GGA-PBEsol gives trigonal Al₅Ni₄Co (#156) a calculated bandgap energy of 0.0 eV.
TM predicts that tetragonal Sc₂OS₂ (#129) (biaxially strained by +3.6% in the (001) plane) (remark: doubtful: the gap is so narrow that the bands may be crossed or inverted) has a calculated bandgap energy of 0.1 eV.
HSEsol gives triclinic PdZrHfS₆ (#1) (biaxially strained by +2% in the (010) plane) a calculated bandgap energy of 1.3 eV.
PBEsol+DMFT gives orthorhombic Co₆TiTa (#25) a calculated bandgap energy of 0.0 eV.